Cl–Cu pair (neutral atoms, isolated), lowest-energy state found, with respect to the isolated atoms; scalar-relativistic PBE0 (remark: not checked against measurements); interaction energy (0.2 Å apart) 9314.3 eV; interaction energy (0.25 Å apart) 5807.6 eV; interaction energy (0.3 Å apart) 3756.4 eV; interaction energy (0.35 Å apart) 2515.3 eV; interaction energy (0.4 Å apart) 1753.3 eV; interaction energy (0.45 Å apart) 1270.4 eV
Lu–Bi pair (neutral atoms, isolated), lowest-energy state found, with respect to the isolated atoms; scalar-relativistic PBE0 (remark: not checked against measurements); interaction energy (0.45 Å apart) 7790.1 eV; interaction energy (0.5 Å apart) 5447.1 eV; interaction energy (0.6 Å apart) 2792.8 eV; interaction energy (0.7 Å apart) 1548.9 eV; interaction energy (0.8 Å apart) 899.3 eV; interaction energy (0.9 Å apart) 542.5 eV
an isolated pair of neutral N and Ne atoms, lowest electronic state found, relative to the separate atoms; scalar-relativistic PBE0 (remark: not checked against measurements); interaction energy (0.07 Å apart) 9169.8 eV; interaction energy (0.1 Å apart) 5466.7 eV; interaction energy (0.125 Å apart) 3835.9 eV; interaction energy (0.15 Å apart) 2817.2 eV; interaction energy (0.2 Å apart) 1683.6 eV; interaction energy (0.25 Å apart) 1112.5 eV
Tc–Ta pair (neutral atoms, isolated), lowest-energy state found, with respect to the isolated atoms; scalar-relativistic MP2 (remark: not checked against measurements; lacks spin-orbit coupling, which matters here; less sure, as one determinant describes the pair poorly); interaction energy (1.3 Å apart) 36.70 eV; interaction energy (2 Å apart) -4.964 eV
Fe–Pd pair (neutral atoms, isolated), lowest-energy state found, with respect to the isolated atoms; scalar-relativistic ωB97M-V (remark: not checked against measurements); interaction energy (0.7 Å apart) 554.6 eV; interaction energy (0.8 Å apart) 318.1 eV; interaction energy (0.9 Å apart) 190.3 eV; interaction energy (1 Å apart) 116.8 eV; interaction energy (1.1 Å apart) 72.96 eV; interaction energy (1.2 Å apart) 45.96 eV
Xe–Ba pair (neutral atoms, isolated), lowest-energy state found, with respect to the isolated atoms; scalar-relativistic LDA (remark: not checked against measurements); interaction energy (1.4 Å apart) 91.87 eV; interaction energy (1.5 Å apart) 67.60 eV; interaction energy (1.6 Å apart) 49.99 eV; interaction energy (1.8 Å apart) 26.15 eV; interaction energy (2 Å apart) 13.64 eV; interaction energy (2.2 Å apart) 7.052 eV
Ar–Mn pair (neutral atoms, isolated), lowest-energy state found, with respect to the isolated atoms; scalar-relativistic MP2 (remark: not checked against measurements); interaction energy (3.25 Å apart) 0.091 eV; interaction energy (3.5 Å apart) 0.034 eV
an isolated pair of neutral Cl and Se atoms, lowest electronic state found, relative to the separate atoms; scalar-relativistic r²SCAN (remark: not checked against measurements); interaction energy (1.8 Å apart) -1.282 eV; interaction energy (2 Å apart) -2.724 eV
He–Bi pair (neutral atoms, isolated), lowest-energy state found, with respect to the isolated atoms; scalar-relativistic PBE0 (remark: not checked against measurements; lacks spin-orbit coupling, which matters here); interaction energy (1.2 Å apart) 13.03 eV; interaction energy (1.3 Å apart) 8.908 eV; interaction energy (1.4 Å apart) 6.249 eV; interaction energy (1.5 Å apart) 4.527 eV; interaction energy (1.6 Å apart) 3.410 eV; interaction energy (1.8 Å apart) 2.218 eV
Sc–Mo pair (neutral atoms, isolated), lowest-energy state found, with respect to the isolated atoms; scalar-relativistic ωB97M-V (remark: not checked against measurements); interaction energy (1.2 Å apart) 42.25 eV; interaction energy (1.3 Å apart) 25.21 eV; interaction energy (1.4 Å apart) 14.38 eV; interaction energy (1.5 Å apart) 7.710 eV; interaction energy (1.6 Å apart) 3.838 eV; interaction energy (1.8 Å apart) 0.186 eV
an isolated pair of neutral Li and Ta atoms, lowest electronic state found, relative to the separate atoms; scalar-relativistic MP2 (remark: not checked against measurements; lacks spin-orbit coupling, which matters here); interaction energy (1.3 Å apart) 7.825 eV; interaction energy (1.4 Å apart) 5.303 eV; interaction energy (1.5 Å apart) 3.723 eV; interaction energy (1.6 Å apart) 2.700 eV; interaction energy (1.8 Å apart) 1.301 eV; interaction energy (2 Å apart) 0.218 eV
Si–Ba pair (neutral atoms, isolated), lowest-energy state found, with respect to the isolated atoms; scalar-relativistic MP2 (remark: not checked against measurements); interaction energy (1.2 Å apart) 75.60 eV; interaction energy (1.3 Å apart) 51.86 eV; interaction energy (1.4 Å apart) 35.06 eV; interaction energy (1.5 Å apart) 23.40 eV; interaction energy (1.6 Å apart) 15.42 eV; interaction energy (1.8 Å apart) 6.313 eV
Be–Te pair (neutral atoms, isolated), lowest-energy state found, with respect to the isolated atoms; scalar-relativistic CCSD(T) (remark: not checked against measurements); interaction energy (0.125 Å apart) 9499.5 eV; interaction energy (0.15 Å apart) 6938.3 eV; interaction energy (0.2 Å apart) 4101.8 eV; interaction energy (0.25 Å apart) 2591.2 eV; interaction energy (0.3 Å apart) 1710.8 eV; interaction energy (0.35 Å apart) 1181.4 eV
Ar–Ti pair (neutral atoms, isolated), lowest-energy state found, with respect to the isolated atoms; scalar-relativistic r²SCAN (remark: not checked against measurements); interaction energy (0.5 Å apart) 860.9 eV; interaction energy (0.6 Å apart) 518.2 eV; interaction energy (0.7 Å apart) 322.7 eV
He–Al pair (neutral atoms, isolated), lowest-energy state found, with respect to the isolated atoms; scalar-relativistic r²SCAN (remark: not checked against measurements); interaction energy (1.2 Å apart) 4.480 eV; interaction energy (1.3 Å apart) 3.121 eV; interaction energy (1.4 Å apart) 2.248 eV; interaction energy (1.5 Å apart) 1.669 eV; interaction energy (1.6 Å apart) 1.270 eV; interaction energy (1.8 Å apart) 0.770 eV
Cl–Nb pair (neutral atoms, isolated), lowest-energy state found, with respect to the isolated atoms; scalar-relativistic PBE0 (remark: not checked against measurements); interaction energy (0.25 Å apart) 7610.2 eV; interaction energy (0.3 Å apart) 4996.9 eV; interaction energy (0.35 Å apart) 3481.9 eV; interaction energy (0.4 Å apart) 2472.8 eV; interaction energy (0.45 Å apart) 1757.8 eV; interaction energy (0.5 Å apart) 1283.5 eV